DFT-r2SCAN gives CaRhIn2 [Cmcm, #63] a bulk modulus of 71 GPa.
r2SCAN+rVV10 predicts that Ba2CdBi2 [Ibam, #72] has a bulk modulus of 32 GPa.